r²SCAN run on TaWMo3 [I4mm, tetragonal], W-site Nb (NbW), site fraction 1/5 finished: substitution energy E_sub = -0.30 eV
PET-OMAD-S (machine-learned potential) run on In2AlN2P [Pm, monoclinic], P-site Se (SeP) (next to 4 In), site fraction 1/4 finished: substitution energy E_sub = -0.36 eV
DFT-LDA run on AlBNP [Pmc2_1, orthorhombic], N-site O (ON), site fraction 1/8 (remark: doubtful: it includes the strain energy of another functional's geometry) finished: substitution energy E_sub = -0.84 eV
r²SCAN+rVV10 run on Bi2MnNiO6 [P21/c], Sn substituting for Bi, 1 in 8 finished: substitution energy E_sub = 0.06 eV
GGA-PBEsol run on MgYCu [Pbcm], In substituting for Mg, 1 in 8 finished: substitution energy E_sub = -0.81 eV
r²SCAN run on double perovskite Pb2CoTeO6 [C2/m, monoclinic], Co-site Cr (CrCo), site fraction 1/4 (remark: doubtful) finished: substitution energy E_sub = -1.34 eV
r²SCAN+D3(BJ)-ATM run on zircon-type ZrSiO4, O-site S (SO), site fraction 1/32 (remark: doubtful: the cell isn't fully relaxed) finished: substitution energy E_sub = 5.31 eV
r²SCAN run on Nb10Ga6C [P-31m, trigonal], Ga-site Sn (SnGa), site fraction 1/12 finished: substitution energy E_sub = 0.64 eV
WC run on LaZn3N3 [P6_3/mmc, hexagonal], Zn-site Ga (GaZn) (4-fold site), site fraction 1/18 (remark: doubtful: it includes the strain energy of another functional's geometry) finished: substitution energy E_sub = 0.24 eV
r²SCAN run on Ca2ScMoO6 [C2/m, monoclinic], Mo-site vanadium, site fraction 1/4 finished: substitution energy E_sub = -1.85 eV
optB88-vdW run on Zr3TaS8 [R-3m, rhombohedral], Ta-site Nb (NbTa), site fraction 1/4 finished: substitution energy E_sub = 0.27 eV
GGA-PBEsol run on Bi2Se3O10 [C2/c, monoclinic], Se-site Au (AuSe) (4-fold site), site fraction 1/6 finished: substitution energy E_sub = 5.79 eV
GGA-PBEsol run on WTiSiC3 [P3m1, trigonal], C-site N (NC) (next to 1 Ti and 3 W), site fraction 1/12 finished: substitution energy E_sub = -1.93 eV
DFT-LDA run on AuCuIn [I4mm, tetragonal], Cu-site Zn (ZnCu), site fraction 1/9 (remark: doubtful: it includes the strain energy of another functional's geometry) finished: substitution energy E_sub = -0.12 eV
WC run on SrBeSbH [P3m1, trigonal], Sb-site Bi (BiSb), site fraction 1/9 (remark: doubtful: it includes the strain energy of another functional's geometry) finished: substitution energy E_sub = 0.53 eV
HSE run on B7P2As3Sb2 [R3m, rhombohedral], P-site N (NP) (site 1 of 2), site fraction 1/6 (remark: doubtful: it includes the strain energy of another functional's geometry) finished: substitution energy E_sub = 2.67 eV